Computed values

Formula  Space group  System  Method  Remark  Work function [eV]
rhombohedral Ag₆Au₇(101̄1)  R3̄m  13.9 Å slab  r2SCAN  -  4.6
Yb₂Si₂O₇  -  (110) slab, ≈11 Å thick, O → Se substitution at the outermost O sites  PBEsol  -  6.3
cubic AlIrTcTa(1 1 0)  F4̄3m  10.9 Å slab  r2SCAN  -  4.7
hexagonal In₃Ag(112̄0)  P6̄m2  6.5 Å slab  HSE06  doubtful: the cells may differ in a second way, such as a distortion that only some of them made, so their differences needn't come from the stated change  4.0
PbO₂  -  (010) slab, ≈15 Å thick, O → S substitution at the outermost O sites  HSE12+SOC  doubtful: this k-mesh is coarse for a metal  6.7
cubic PtCaSi(0 0 1)  P2₁3  6.3 Å slab  HSEsol  -  3.9
Ir₄In₂CaGe₄  -  (001) slab, thickness: approx. 13 Å, indexing: ordered cell  PBEsol  -  4.9
cubic ZnPdRhMg(1 1 0)  F4̄3m  4.3 Å slab  PBEsol  -  4.3
rhombohedral ZnAgAu₂(112̄0)  R3̄m  13.1 Å slab  SG4  -  4.4
TiPSe  -  (001) slab, ca. 12 Å thick, in the ordered crystal's own setting, outermost Se sites occupied by Te  HSE06  -  4.9
monoclinic Zn₃NiY(0 0 1)  P2₁/m  13.0 Å slab  r2SCAN+rVV10  -  3.5
Heusler AlTiZr₂(1 1 0)  -  4.8 Å slab  r2SCAN+D3(BJ)-ATM  -  3.6
cubic MoV₂Ti(1 1 0)  F4̄3m  4.3 Å slab  HSEsol+SOC  -  4.5
GaNi₂Zr  -  (110) slab, ≈8 Å thick, Ga → In substitution at the outermost Ga sites  MVS  -  3.9
trigonal Al₃Rh₂(101̄0)  P3̄m1  10.8 Å slab  HSE06  -  4.4
tetragonal Al₃Ru(0 0 1)  P4₂/mnm  9.8 Å slab  r2SCAN  -  4.0